Calculated properties

1. near-interface Ge_Zn plus H in an a-HfO2/a-InGaZn4O7 stack, in the amorphous InGaZn4O7, 2.3 Å away from interface 1: HISS (remark: one site in one model; shallow levels aren't counted) charge state stable throughout the band gap of amorphous InGaZn4O7 3 e
2. V_O–2F complex near the interface of a-Al2O3 on a-InGaZn4O7, in the amorphous InGaZn4O7, 1.0 Å away from interface 1: r2SCAN meta-GGA (remark: one site in one model; shallow levels aren't counted) charge state stable throughout the band gap of amorphous InGaZn4O7 0.00 e